Simulation summary

Sb2Te3 (antimony telluride), primary Te recoil, tetradymite structure, bonded to 3 Sb, 140-atom cell at 0 K, at r2SCAN+rVV10's lattice, kicked along [-1 0.34 0.66 -0.45], 100° from pointing at a bonded neighbour, on a line that passes 1.7 Å from the Te atom 3.5 Å ahead, one trajectory after a recoil of 17.2 eV by r2SCAN molecular dynamics → residual Sb vacancy count 0.00, residual Te vacancy count 0.00, final N_int + N_off-site + N_antisite 1, like-atom replacement count 0.00, final displacement of the primary knock-on atom 2.0 Å
MoSi2 (molybdenum disilicide) [I4/mmm, no. 139], Cd_Mo center, rich limits set by the pure elements or spontaneous vacancies, ignoring other compounds by optB86b-vdW on r2SCAN geometries (remark: not checked against measurements; may not be converged with the cell's size) → heat of solution of bulk cadmium at the Mo-rich limit 4.72 eV, heat of solution of bulk cadmium at the Si-rich limit 3.34 eV
(101) surface of α-cristobalite SiO2 with a single-silanol density of 4.9 nm⁻², surface O atom (bonded to Si, and to W of the adsorbate; 0.1 Å above the adsorbate-free surface's top heavy atom) beside the adsorbed product of the step O-WF5* + AlMe3 → O-WMeF4* + AlMe2F (earlier: WF6 binds at O-H and loses F as HF), coverage 0.61 per nm² by PBEsol ΔSCF on r2SCAN+rVV10 geometries (remark: its lab check passed, but had no case like this; the product may have lower forms) → binding energy Eb of the oxygen 1s level with respect to the vacuum level of the surface without adsorbates (calibrated to one measured line) 538.44 eV, O 1s BE shift from the substrate signal 0.50 eV
interstitial W in a-C:H (36 at.% H), mean over cells' lowest sites by r2SCAN+rVV10 on r2SCAN geometries (remark: not checked against measurements; the glass is a bond-switching model; an electronic state is unsure; inside a band) → charge-state transition level (2+/+) referenced to the VBM -1.13 eV
short-circuited IrO2(100)/Hf0.5Zr0.5O2(001)/IrO2(100) capacitor with a polar Pca2_1 film and O-terminated electrodes, 8 cation planes thick, ordered alloy, rutile IrO2 strained to fit the film, abrupt single-domain model, polarization counted from cubic fluorite, with 1/2 O added and 1/2 H added for each outermost cation at its top interface, polarized away from the top interface by LDA on r2SCAN+rVV10 geometries (remark: not checked against measurements) → normal component of the electric field within the film (negative if directed against the polarisation) -11.4 MV/cm
AlH(CH3)Cl* dissociation to AlHCl* + CH3* on Ni2Al3(10-11)-Al by rev-vdW-DF2 → transition-state Al–C bond length for the bond being broken 2.79 Å, imaginary frequency of the transition state (magnitude, rigid slab) 45 1/cm, net Bader charge of the adsorbate at the transition state -1.40 e, ZPVE correction to the forward barrier height -0.04 eV
amorphous indium zinc oxide with an atomic In:Zn ratio of 1:5, O atom (bonded to 2 In and 2 Zn; 3.12 Å from the defect) at an O vacancy (charge +2; the missing O was bonded to 2 In and 2 Zn; nearest metals In at 2.2 Å, Zn at 2.2 Å, In at 2.4 Å, Zn at 2.5 Å and Zn at 3.2 Å) by HSE06 on r2SCAN geometries (remark: such values missed their lab check; a learned potential made the glass; the structure isn't a minimum in HSE06) → ¹⁷O QCC (C_Q) 2.38 MHz
gas-phase silylation Co(tmeda)Cl2 + SiH2Cl2 → Co(SiHCl2)(tmeda)Cl + HCl, tmeda: tetramethylethylenediamine by ωB97X-D3(BJ) → entropy of reaction at 298 K and 1 bar -23.3 J/(mol K), zero-point vibrational energy contribution to the heat of reaction -5.8 kJ mol⁻¹
unsupported 6-cation-layer (001) slab cleaved from ferroelectric o-ZrO2 (Pca21), polar axis c, 1×2 cell, with 2 × (OH⁻ added on the positive face and H⁺ added on the negative face), doped with 1 Ta for Zr and 1 N for O per 53 Å² cell, dopants in the outermost cation layer at the polarization's positive face by LDA on r2SCAN+rVV10 geometries (remark: not checked against measurements; includes a lasting rearrangement of the host) → Ta substitution energy, monoclinic TaON in, monoclinic ZrO2 out -0.531 eV per Ta
regular Si-O bond adjacent to the SiO2/Si(001) interface, 0.5 Å into the Si from interface 1, total charge 0, reaction: Si-O + H2 → Si-H + H-O by r2SCAN + harmonic transition-state theory (remark: one path at one site in one model; only H's modes are counted; no tunnelling; not checked against measurements) → kH/kD for the forward reaction at 125 °C 2.0, kH/kD for the forward reaction at 400 °C 2.0, kr,H/kr,D at 125 °C 4.1, kr,H/kr,D at 400 °C 2.5
breakdown of Ru(CO)5* into Ru(CO)4* and CO* on an Ru(0001) surface carrying a preadsorbed O layer of 10.1 atoms per nm², 1.59 nm² cell by optB88-vdW//rev-vdW-DF2 (remark: the same calculation in rev-vdW-DF2 missed its lab check on clean surfaces' barriers) → ETS relative to the gas-phase reactant -2.16 eV, ΔΔE_TS (covered − clean, each vs. gas phase) 2.16 eV
the first transition state in the aqueous cleavage of the In-N bond of InCl2(H2O)-NHIn(OH)2(H2O) (a cluster model of InN) by HF, 3 further explicit waters, etchant at 1 mol/L, a path on which the metal first binds the new group; at this point: In-F forms by ωB97M-V/SMD//B3LYP-D4 → In-N WBO (bond to leaving group) 0.44, intrinsic atomic orbital (IAO) charge on the In center 1.29 e, IAO partial charge of the leaving nitrogen atom -0.99 e, In-F WBO (bond being formed) 0.12